Within HISS, Mo substituting for Si near the interface of amorphous SiO2 on single-layer MoS2 (within a-SiO2, 6.9 Å beyond interface 2, first shell of 4 O) (remark: one site in one model; shallow levels aren't counted) is found to have a ground-state charge for an electron chemical potential at the VBM of monolayer MoS2 of 1 e and a lowest-energy charge state when the Fermi level is at the conduction band edge of the MoS2 monolayer of 0.00 e.